CrTi4Ge3 [No. 140]
functional: r²SCAN
4p orbital population per Ge atom (occupied states): 3.2
centroid of the occupied Ge 4p PDOS (EF = 0): -3.34 eV